CaMg$_2$NBi in #123 / r2SCAN meta-GGA / average volume per atom: 19.1 Å³/atom